With r²SCAN on HSE06 geometries, we obtain for a V_O-N_O pair in corundum (Al2O3) (charge +2, spin 1/2, about C1 symmetry) a total aluminum spin population of 0.01 electrons, a total nitrogen spin population of 0.80 electrons and a total oxygen spin population of 0.18 electrons.